At the r2SCAN meta-GGA level, a primary N recoil in Si3N4 (β-Si3N4 lattice, recoil atom on a C_3 axis with 3 Si nearest neighbors, 182-atom box at 0 K, launched with 15.7 eV of kinetic energy along [-0.17 -0.01 0.19 -1], 70° off head-on with a bonded neighbor, launch line missing the N atom 3.8 Å ahead by 1.2 Å, single MD run) (remark: not checked against measurements) shows a highest potential energy of any trajectory frame, referenced to the ideal crystal of 13.40 eV. According to RPBE on r2SCAN geometries, a primary Si recoil in Si (space group No. 227) (struck atom bonded to 4 Si, 24.8 eV transferred, single event, 144 atoms per cell, 0 K, initial momentum along [0.29 0 -1], 44° off the direction to a bonded atom, Si lying 4.3 Å downrange at a lateral offset of 1.4 Å) (remark: not checked against measurements) has a highest potential energy of any trajectory frame, referenced to the ideal crystal of 17.81 eV. According to r2SCAN molecular dynamics, a recoiling Al atom in AlN (space group P63mc) (wurtzite structure, bonded to 4 N, 192-atom cell at 0 K, kicked about 3° off the line of one of its bonds, towards that neighbour, 3° from pointing at a bonded neighbour, 108° from the c axis, on a line that passes 0.1 Å from the N atom 1.9 Å ahead, one trajectory after a recoil of 20.6 eV) has a ΔE_pot at 35.88 fs (relative to the pristine crystal) of 14.39 eV, a ΔE_pot at 54.55 fs (relative to the pristine crystal) of 14.95 eV, a ΔE_pot at 82.61 fs (relative to the pristine crystal) of 15.66 eV, a ΔE_pot at 122.49 fs (relative to the pristine crystal) of 13.34 eV and a ΔE_pot at 182.14 fs (relative to the pristine crystal) of 13.13 eV. According to r2SCAN meta-GGA, a primary O recoil in aluminum oxide (Al2O3) (α-Al2O3 structure type, 4 coordinating Al atoms, supercell of 190 atoms at 0 K, launched along [-0.23 1 -0.77 0.51] with 39.1 eV of kinetic energy, 55° from the vector to a coordinating atom, O atom 2.6 Å ahead lying 0.7 Å off the recoil line, individual trajectory) (remark: not checked against measurements) has a highest potential energy of any trajectory frame, referenced to the ideal crystal of 29.41 eV. At the HSE06 on r2SCAN geometries level, a primary C recoil in SiC (space group No. 216) (E_PKA = 46.9 eV, single run, coordination 4 Si, 184-atom box, 0 K, recoil angle ≈3° to [-1-1-1] and 3° to a PKA-to-neighbor bond vector, impact parameter b = 0.1 Å for Si 1.9 Å ahead) (remark: not checked against measurements) shows a highest potential energy of any trajectory frame, referenced to the ideal crystal of 38.42 eV.